DFT results

r²SCAN gives the recoil ejection of Hf from the surface of fluorinated monoclinic HfO2(001) surface with 7.6 bridging fluorine atoms per square nanometre (kick 25° from the outward normal at a random open azimuth to the Hf atom, which has 4 Hf-O and 2 Hf-F bonds to the surface and lies 1.13 Å below the highest atom, 1.06 nm² cell at 0 K) a ⟨d(Hf-O)⟩ to the surface before the kick of 2.05 angstrom, a ⟨d(Hf-F)⟩ to the surface before the kick of 2.10 angstrom, a QTAIM charge of the kicked Hf atom prior to the kick of 2.63 e, a pre-recoil average Bader net charge of the fluorine atoms bonded to it of -0.74 e and a pre-recoil average Bader net charge of the oxygen atoms bonded to it of -1.28 e.
HISS predicts that the tin–nitrogen complex (Sn_In–N_O) in InGaZnO4 [P2/m] (ordered cation arrangement, In site coordinated by 6 O (mean bond 2.19 Å), O site coordinated by 1 Ga + 3 In (mean bond 2.15 Å), magnetization 1 μB in the +1 charge state and 0 μB in the 0 charge state) (remark: the pair isn't bound at some charges; such barriers missed their lab check, and real ones can be far lower) has an electron capture barrier Eb (classical, CCD, initial charge state q = +1) of 0.27 eV, an electron capture barrier from Marcus theory (initial charge state +1) of 0.31 eV, a classical hole capture barrier at charge 0 from the configuration coordinate diagram of 0.04 eV and a Marcus barrier for valence-band hole capture by the 0 charge state of 0.02 eV.